Simulation summary

Zr–O bond cleavage in Zr(OH)₃-OZr(OH)₃ (a cluster model of ZrO₂) by H₂SO₄ in aqueous solution, 3 further explicit waters, etchant at 1 mol/L, its parts already together, a path on which the metal first binds the new group by ωB97M-V/C-PCM//B3LYP-D4 (remark: this method missed its lab check; includes the metal's uptake of water; the metal may hold too few waters; forms with a further bridge, which can be much lower, were left out) -> relative Gibbs energy of the pre-reactive complex (25 °C, separated reactants as zero) -143.5 kJ/mol, Gibbs energy of activation Δ‡G for TS1 measured from the isolated reactants (formation of the Zr-O bond, 25 °C) -119.2 kJ/mol, ΔG(INT1) at 25 °C relative to separated reactants (scissile bond intact, incoming non-water ligand coordinated to the metal) -208.3 kJ/mol, Gibbs free energy of the second intermediate (bond intact, new non-water ligand on the metal) relative to the separated reactants at 25 °C -149.9 kJ/mol, TS3 free energy vs. free reactants (Zr-O bond rupture, 25 °C) -139.9 kJ/mol, Gibbs free energy change from the separated reactants to the product complex at 25 °C -131.0 kJ/mol
the aqueous cleavage of the Si-O bond of Si(OSiH3)(CH3)2-OSiH3 (a cluster model of a low-k organosilicate) by water (helped by H3PO4), 3 further explicit waters, etchant at 1 mol/L, direct path with no adduct by LC-ωPBE-D3(BJ)/SMD//B3LYP-D4 (remark: this method missed its lab check) -> relative Gibbs energy of the pre-reactive complex (25 °C, separated reactants as zero) 23.7 kJ/mol, activation free energy with respect to the isolated reactants at 25 °C (Si–O scission with new Si–O bond formation and 4 H transfers) 97.9 kJ/mol, Gibbs free energy change from the separated reactants to the product complex at 25 °C 36.8 kJ/mol
the aqueous cleavage of the Si-N bond of Si(NHSiH3)2F-NHSiH3 (a cluster model of silicon nitride) by HF with HCl, 3 further explicit waters, etchant at 1 mol/L, its parts already together, associative path by PBE0-D3(BJ)/SMD//B3LYP-D4 (remark: this method missed its lab check) -> relative Gibbs energy of the pre-reactive complex (25 °C, separated reactants as zero) 16.8 kJ/mol, Gibbs energy of activation Δ‡G for TS1 measured from the isolated reactants (formation of the Si-F bond, 25 °C) 32.7 kJ/mol, G(first intermediate, adduct) − G(separated reactants) at 25 °C -9.4 kJ/mol, G_rel of the 2nd TS (H transfer, 25 °C, reference: reactants at infinite separation) -9.1 kJ/mol, Gibbs energy ΔG of the 2nd intermediate (addition complex) relative to the infinitely separated reactants at 25 °C -19.6 kJ/mol, Gibbs energy ΔG of transition state 3 (silicon–oxygen bond formation) at 25 °C with respect to the reactants at infinite separation -0.9 kJ/mol
aqueous oxidation of the Si-Si bond of Si(SiH3)F2-SiH3 (a cluster model of silicon) by H2O2 with F⁻, 3 further explicit waters, etchant at 1 mol/L, its parts already together, multistep oxidation by PBE0-D3(BJ)/SMD//B3LYP-D4 (remark: this method missed its lab check) -> relative Gibbs energy of the pre-reactive complex (25 °C, separated reactants as zero) 21.4 kJ/mol, relative Gibbs free energy of TS1 (Si-O bond forming and 2 H transfers, 25 °C, separated reactants set to zero) 17.0 kJ/mol, free energy ΔG of the reaction intermediate referenced to infinitely separated reactants (adduct, 25 °C) 7.4 kJ/mol, G(TS2) − G(separated reactants) at 25 °C (TS2: Si–O formation, Si–Si and O–O cleavage, 3 H transfers) 25.5 kJ/mol, Gibbs free energy change from the separated reactants to the product complex at 25 °C -531.8 kJ/mol
breaking of the Si–O bond in the SiO₂ model compound Si(OH)₂F-OSi(OH)₃ by HF combined with HCl under aqueous conditions, 3 further explicit waters, etchant at 1 mol/L, its parts already together, associative path by ωB97M-V/C-PCM//B3LYP-D4 (remark: this method missed its lab check) -> relative Gibbs energy of the pre-reactive complex (25 °C, separated reactants as zero) 24.8 kJ/mol, ΔG‡(TS1) vs. separated reactants (Si–F formation + H transfer, 25 °C) 36.5 kJ/mol, G(first intermediate, adduct) − G(separated reactants) at 25 °C 37.3 kJ/mol, Gibbs energy ΔG of the 2nd intermediate (addition complex) relative to the infinitely separated reactants at 25 °C 20.2 kJ/mol, TS3 free energy vs. free reactants (Si-O bond rupture, 25 °C) 31.3 kJ/mol, Gibbs free energy change from the separated reactants to the product complex at 25 °C 7.6 kJ/mol
H₃PO₄-induced Si–C bond scission in Si(OSiH₃)₃–CH₃ (low-k OSG cluster model) in water, 3 further explicit waters, etchant at 1 mol/L, direct path with no adduct by ωB97M-V/C-PCM//B3LYP-D4 (remark: this method missed its lab check) -> relative Gibbs energy of the pre-reactive complex (25 °C, separated reactants as zero) 32.7 kJ/mol, Gibbs energy of the transition state relative to the separated reactants (Si-O forms, Si-C breaks and 2 H transfers, 25 °C) 193.4 kJ/mol, Gibbs free energy change from the separated reactants to the product complex at 25 °C -67.2 kJ/mol
the aqueous oxidation of the Si-Si bond of SiH(SiH3)2-SiH3 (a cluster model of silicon) by H2O2, 3 further explicit waters, etchant at 1 mol/L, multistep oxidation by DLPNO-CCSD(T)/CBS//B3LYP-D4 plus ωB97M-V/SMD solvation (remark: this method missed its lab check) -> relative Gibbs energy of the pre-reactive complex (25 °C, separated reactants as zero) 31.7 kJ/mol, G(intermediate) − G(separated reactants) with the bond still intact at 25 °C 119.2 kJ/mol, ΔG(TS2) vs. separated reactants (Si–O formation, Si–Si and O–O scission, H transfer, 25 °C) 137.5 kJ/mol, Gibbs free energy change from the separated reactants to the product complex at 25 °C -453.4 kJ/mol
aqueous reaction of the OH⁻ ion with Zr(OH)₃–OSi(OH)₃ (a molecular model of zirconium silicate) to cleave the Zr–O linkage, 3 further explicit waters, etchant at 1 mol/L, hydrolysis by r²SCAN-D4/SMD//B3LYP-D4 (remark: this method missed its lab check; includes the metal's uptake of water; the metal may hold too few waters; forms with a further bridge, which can be much lower, were left out) -> relative Gibbs energy of the pre-reactive complex (25 °C, separated reactants as zero) -76.7 kJ/mol, ΔG(separated reactants → TS) at 25 °C for Zr–O rupture -37.5 kJ/mol, Gibbs free energy change from the separated reactants to the product complex at 25 °C -59.0 kJ/mol
the aqueous cleavage of the Hf-O bond of Hf(OH)3-OY(OH)2(H2O) (a cluster model of doped or mixed HfO2) by OH⁻, 3 further explicit waters, etchant at 1 mol/L, hydrolysis by r²SCAN-D4/SMD//B3LYP-D4 (remark: this method missed its lab check; includes the metal's uptake of water; the metal may hold too few waters; forms with a further bridge, which can be much lower, were left out) -> relative Gibbs energy of the pre-reactive complex (25 °C, separated reactants as zero) -117.8 kJ/mol, ΔG(separated reactants → TS) at 25 °C for Hf–O rupture -61.8 kJ/mol, Gibbs free energy change from the separated reactants to the product complex at 25 °C -70.1 kJ/mol
Sn–O bond cleavage in Sn(OH)₃-OSn(OH)₃ (a cluster model of SnO₂) by HF in aqueous solution, 4 further explicit waters, etchant at 1 mol/L, a path on which the metal first binds the new group by r²SCAN-D4/SMD//B3LYP-D4 (remark: this method missed its lab check; includes the metal's uptake of water; the metal may hold too few waters; forms with a further bridge, which can be much lower, were left out) -> relative Gibbs energy of the pre-reactive complex (25 °C, separated reactants as zero) -119.9 kJ/mol, ΔG‡(TS1) vs. separated reactants (Sn–F formation + H transfer, 25 °C) -78.2 kJ/mol, G(intermediate) − G(separated reactants) at 25 °C (bond intact, new non-aqua ligand on the metal) -144.3 kJ/mol, relative free energy of TS2 at 25 °C (Sn-O cleavage, separated reactants taken as zero) -86.7 kJ/mol, Gibbs free energy change from the separated reactants to the product complex at 25 °C -99.0 kJ/mol
wet-etch step in which aqueous H₃PO₄ breaks the Si-N bond of SiH(NH₂)₂-NHSiH₃ (a cluster representing high-hydrogen-content nitride or polysilazane), 3 further explicit waters, etchant at 1 mol/L, associative path by PBE0-D3(BJ)/SMD//B3LYP-D4 (remark: this method missed its lab check) -> relative Gibbs energy of the pre-reactive complex (25 °C, separated reactants as zero) -11.0 kJ/mol, Gibbs energy of activation Δ‡G for TS1 measured from the isolated reactants (formation of the Si-O bond, 25 °C) -0.7 kJ/mol, G(first intermediate, adduct) − G(separated reactants) at 25 °C -37.8 kJ/mol, ΔG(separated reactants → TS2) at 25 °C with 2 H transfers in TS2 -28.4 kJ/mol, Gibbs energy ΔG of the 2nd intermediate (addition complex) relative to the infinitely separated reactants at 25 °C -69.9 kJ/mol, TS3 free energy relative to the reactants at infinite separation (Si-O bond-forming step with H transfer, T = 25 °C) -45.9 kJ/mol
Si–N bond cleavage by aqueous HF₂⁻ in the silicon nitride cluster model Si(OH)₃-N(SiH₃)₂, 3 further explicit waters, etchant at 1 mol/L, associative path by r²SCAN-D4/SMD//B3LYP-D4 (remark: this method missed its lab check) -> relative Gibbs energy of the pre-reactive complex (25 °C, separated reactants as zero) -0.2 kJ/mol, Gibbs energy of activation Δ‡G for TS1 measured from the isolated reactants (formation of the Si-F bond, 25 °C) 43.2 kJ/mol, G(first intermediate, adduct) − G(separated reactants) at 25 °C 22.8 kJ/mol, G_rel of the 2nd TS (H transfer, 25 °C, reference: reactants at infinite separation) 49.4 kJ/mol, Gibbs energy ΔG of the 2nd intermediate (addition complex) relative to the infinitely separated reactants at 25 °C 17.6 kJ/mol, TS3 free energy vs. free reactants (Si-N bond rupture, 25 °C) 18.3 kJ/mol
the aqueous cleavage of the Zr-O bond of Zr(OH)3-OSi(OH)3 (a cluster model of a silicate of Zr) by HF with H3O⁺, 3 further explicit waters, etchant at 1 mol/L, its parts already together, a path on which the metal first binds the new group by ωB97M-V/C-PCM//B3LYP-D4 (remark: this method missed its lab check; includes the metal's uptake of water; the metal may hold too few waters; forms with a further bridge, which can be much lower, were left out) -> relative Gibbs energy of the pre-reactive complex (25 °C, separated reactants as zero) -91.5 kJ/mol, Gibbs energy of activation Δ‡G for TS1 measured from the isolated reactants (formation of the Zr-F bond, 25 °C) -61.6 kJ/mol, ΔG(INT1) at 25 °C relative to separated reactants (scissile bond intact, incoming non-water ligand coordinated to the metal) -150.8 kJ/mol, ΔG(separated reactants → TS2) at 25 °C with 2 H transfers in TS2 -98.0 kJ/mol, Gibbs free energy of the second intermediate (bond intact, new non-water ligand on the metal) relative to the separated reactants at 25 °C -112.8 kJ/mol, TS3 free energy vs. free reactants (Zr-O bond rupture, 25 °C) -60.4 kJ/mol
aqueous Si(OH)₃-OSiH₃ + HF₂⁻ reaction (Si–O cleavage, SiO₂ cluster model), no further explicit waters, etchant at 1 mol/L, associative path by ωB97M-V/SMD//B3LYP-D4 (remark: this method missed its lab check; with so few waters the separated reactants lie too high, so the etchant seems too reactive) -> relative Gibbs energy of the pre-reactive complex (25 °C, separated reactants as zero) -7.7 kJ/mol, Gibbs energy of activation Δ‡G for TS1 measured from the isolated reactants (formation of the Si-F bond, 25 °C) 23.3 kJ/mol, free energy ΔG of the reaction intermediate referenced to infinitely separated reactants (adduct, 25 °C) 10.9 kJ/mol, ΔG(separated reactants → TS2) for Si–O bond cleavage with transfer of hydrogen at 25 °C 28.0 kJ/mol, Gibbs free energy change from the separated reactants to the product complex at 25 °C -16.7 kJ/mol
Si–O bond cleavage in SiF₃-OSi(OH)₂F (a cluster model of SiO₂) by H₃PO₄ in aqueous solution, 3 further explicit waters, etchant at 1 mol/L, associative path by ωB97M-V/C-PCM//B3LYP-D4 (remark: this method missed its lab check) -> relative Gibbs energy of the pre-reactive complex (25 °C, separated reactants as zero) 11.1 kJ/mol, Gibbs energy of activation Δ‡G for TS1 measured from the isolated reactants (formation of the Si-O bond, 25 °C) 20.1 kJ/mol, G(first intermediate, adduct) − G(separated reactants) at 25 °C 0.0 kJ/mol, Gibbs energy of the Si–O bond-forming transition state (TS2) at 25 °C measured from the reactants at infinite separation 32.2 kJ/mol, Gibbs energy ΔG of the 2nd intermediate (addition complex) relative to the infinitely separated reactants at 25 °C 11.2 kJ/mol, Gibbs free energy of the third intermediate (adduct) relative to the separated reactants at 25 °C 35.0 kJ/mol
wet-etch step in which aqueous F⁻ breaks the Si-Ge bond of the SiGe cluster model SiH(GeH₃)(OH)-GeH₃, 3 further explicit waters, etchant at 1 mol/L, associative path by ωB97M-V/SMD//B3LYP-D4 (remark: this method missed its lab check) -> relative Gibbs energy of the pre-reactive complex (25 °C, separated reactants as zero) 20.9 kJ/mol, Gibbs energy of activation Δ‡G for TS1 measured from the isolated reactants (formation of the Si-F bond, 25 °C) 36.9 kJ/mol, G(first intermediate, adduct) − G(separated reactants) at 25 °C 24.4 kJ/mol, relative free energy of TS2 at 25 °C (Si-Ge cleavage, separated reactants taken as zero) 34.8 kJ/mol, free energy of intermediate 2, with the bond cleaved and a new group on the centre, relative to the isolated reactants at 25 °C 26.4 kJ/mol, relative Gibbs energy of the third transition state (hydrogen transfer, 25 °C, separated reactants = 0) 37.3 kJ/mol
aqueous-phase reaction of OH⁻ with the hydrogen-terminated Si10 cage that cleaves the SiH₂-Si bond at an edge site representing the (100) surface, 3 further explicit waters, etchant at 1 mol/L, associative path by ωB97M-V/SMD//B3LYP-D4 (remark: this method missed its lab check) -> relative Gibbs energy of the pre-reactive complex (25 °C, separated reactants as zero) 28.6 kJ/mol, Gibbs energy of activation Δ‡G for TS1 measured from the isolated reactants (formation of the Si-O bond, 25 °C) 50.3 kJ/mol, G(first intermediate, adduct) − G(separated reactants) at 25 °C 21.3 kJ/mol, relative Gibbs energy of TS2 (Si-Si cleavage, 25 °C, separated reactants = 0) 48.5 kJ/mol, free energy of intermediate 2, with the bond cleaved and a new group on the centre, relative to the isolated reactants at 25 °C 15.5 kJ/mol, relative Gibbs energy of the third transition state (hydrogen transfer, 25 °C, separated reactants = 0) 30.0 kJ/mol
the aqueous cleavage of the Si-Si bond of SiF-Si at a corner of a ten-atom cage cut from silicon and capped with H, as on a (111) face (a cluster model of silicon) by HF, 3 further explicit waters, etchant at 1 mol/L, associative path by LC-ωPBE-D3(BJ)/SMD//B3LYP-D4 (remark: this method missed its lab check) -> relative Gibbs energy of the pre-reactive complex (25 °C, separated reactants as zero) 27.3 kJ/mol, relative Gibbs free energy of TS1 (Si-F bond forming and 2 H transfers, 25 °C, separated reactants set to zero) 61.0 kJ/mol, G(first intermediate, adduct) − G(separated reactants) at 25 °C 57.5 kJ/mol, free energy of intermediate 2, with the bond cleaved and a new group on the centre, relative to the isolated reactants at 25 °C 110.7 kJ/mol, relative Gibbs energy of the third transition state (hydrogen transfer, 25 °C, separated reactants = 0) 124.0 kJ/mol, Gibbs free energy change from the separated reactants to the product complex at 25 °C -32.4 kJ/mol
Si–N bond cleavage by aqueous NH₂O⁻ in the silicon nitride cluster model Si(NH₂)₃-N(SiH₃)₂, 3 further explicit waters, etchant at 1 mol/L, associative path by r²SCAN-D4/SMD//B3LYP-D4 (remark: this method missed its lab check) -> relative Gibbs energy of the pre-reactive complex (25 °C, separated reactants as zero) 16.6 kJ/mol, Gibbs energy of activation Δ‡G for TS1 measured from the isolated reactants (formation of the Si-O bond, 25 °C) 89.8 kJ/mol, free energy ΔG of the reaction intermediate referenced to infinitely separated reactants (adduct, 25 °C) 29.5 kJ/mol, relative free energy of TS2 at 25 °C (Si-N cleavage, separated reactants taken as zero) 54.6 kJ/mol, Gibbs free energy change from the separated reactants to the product complex at 25 °C -1.2 kJ/mol
aqueous Ge(OH)₃-OGe(OH)₃ + H₂PO₄⁻ reaction (Ge–O cleavage, GeO₂ cluster model), 3 further explicit waters, etchant at 1 mol/L, associative path by ωB97M-V/C-PCM//B3LYP-D4 (remark: this method missed its lab check) -> relative Gibbs energy of the pre-reactive complex (25 °C, separated reactants as zero) -28.4 kJ/mol, Gibbs energy of activation Δ‡G for TS1 measured from the isolated reactants (formation of the Ge-O bond, 25 °C) -10.7 kJ/mol, G(first intermediate, adduct) − G(separated reactants) at 25 °C -31.5 kJ/mol, G_rel of the 2nd TS (H transfer, 25 °C, reference: reactants at infinite separation) 13.8 kJ/mol, Gibbs energy ΔG of the 2nd intermediate (addition complex) relative to the infinitely separated reactants at 25 °C 0.7 kJ/mol, Gibbs free energy change from the separated reactants to the product complex at 25 °C -10.6 kJ/mol
H₃PO₄-promoted Si–N hydrolysis of the silicon nitride model cluster Si(NH₂)(OH)₂-NH₂ in water, 3 further explicit waters, etchant at 1 mol/L, associative path by LC-ωPBE-D3(BJ)/SMD//B3LYP-D4 (remark: this method missed its lab check) -> relative Gibbs energy of the pre-reactive complex (25 °C, separated reactants as zero) -15.2 kJ/mol, Gibbs energy of activation Δ‡G for TS1 measured from the isolated reactants (formation of the Si-O bond, 25 °C) 1.3 kJ/mol, G(first intermediate, adduct) − G(separated reactants) at 25 °C -14.5 kJ/mol, G_rel of the 2nd TS (H transfer, 25 °C, reference: reactants at infinite separation) -11.9 kJ/mol, Gibbs energy ΔG of the 2nd intermediate (addition complex) relative to the infinitely separated reactants at 25 °C -18.5 kJ/mol, Gibbs free energy change at 25 °C from the separated reactants to the third transition state (2 H transfers) -11.5 kJ/mol
the aqueous cleavage of the Ga-N bond of Ga(OH)2(H2O)-NHGa(OH)2(H2O) (a cluster model of GaN) by water, 3 further explicit waters, in pure water, hydrolysis by LC-ωPBE-D3(BJ)/SMD//B3LYP-D4 (remark: this method missed its lab check; includes the metal's uptake of water; the metal may hold too few waters; forms with a further bridge, which can be much lower, were left out) -> relative Gibbs energy of the pre-reactive complex (25 °C, separated reactants as zero) -10.7 kJ/mol, ΔG(separated reactants → TS) at 25 °C for Ga–N rupture 57.9 kJ/mol, Gibbs free energy change from the separated reactants to the product complex at 25 °C -24.0 kJ/mol
Si–N bond cleavage in Si(NH₂)₃-NHSi(CH₃)₃ (a cluster model of SiCN) by HF in aqueous solution, 3 further explicit waters, etchant at 1 mol/L, associative path by PBE0-D3(BJ)/SMD//B3LYP-D4 (remark: this method missed its lab check) -> relative Gibbs energy of the pre-reactive complex (25 °C, separated reactants as zero) -14.1 kJ/mol, Gibbs energy of activation Δ‡G for TS1 measured from the isolated reactants (formation of the Si-F bond, 25 °C) 10.0 kJ/mol, G(first intermediate, adduct) − G(separated reactants) at 25 °C -47.0 kJ/mol, Gibbs energy ΔG of the 2nd intermediate (addition complex) relative to the infinitely separated reactants at 25 °C -13.7 kJ/mol, relative Gibbs energy of the third transition state (hydrogen transfer, 25 °C, separated reactants = 0) 0.5 kJ/mol, Gibbs free energy of the third intermediate (adduct) relative to the separated reactants at 25 °C -19.4 kJ/mol
the aqueous cleavage of the Si-N bond of Si(NH2)2(OH)-NHSiH3 (a cluster model of silicon nitride) by H2PO4⁻, 3 further explicit waters, etchant at 1 mol/L, associative path by PBE0-D3(BJ)/SMD//B3LYP-D4 (remark: this method missed its lab check) -> relative Gibbs energy of the pre-reactive complex (25 °C, separated reactants as zero) -1.7 kJ/mol, ΔG‡(TS1) vs. separated reactants (Si–O formation + H transfer, 25 °C) 34.1 kJ/mol, G(first intermediate, adduct) − G(separated reactants) at 25 °C -30.7 kJ/mol, G_rel of the 2nd TS (H transfer, 25 °C, reference: reactants at infinite separation) -11.1 kJ/mol, Gibbs energy ΔG of the 2nd intermediate (addition complex) relative to the infinitely separated reactants at 25 °C -18.3 kJ/mol, Gibbs free energy change from the separated reactants to the product complex at 25 °C -30.3 kJ/mol